DFT results

formula & symmetry & theory & compression modulus [GPa] \\
\hline
Cu2HPS4 & P1 & PET-OMat-S (machine-learned potential) & 44 \\
ordered Mg0.5Zn0.5Au & Immm & PBEsol & 115 \\
PtRu6 & P-3m1 & PET-OMAD-S (machine-learned potential) & 311 \\
Ba2Ga10IrRh3 & Cm & MACE-MPA-0 (machine-learned potential) & 50 \\